{"formula": "O vacancy–S complex near the amorphous Al2O3/bixbyite In2O3(001) interface", "case": "0.1 angstroms inside the Al2O3 (amorphous) from interface 1", "xc": "DFT-HSE06", "remark": "one site in one model; shallow levels aren't counted", "most stable charge state for EF at the bixbyite In2O3 VBM [e]": 2, "most stable charge state for EF at the bixbyite In2O3 CBM [e]": 0.00}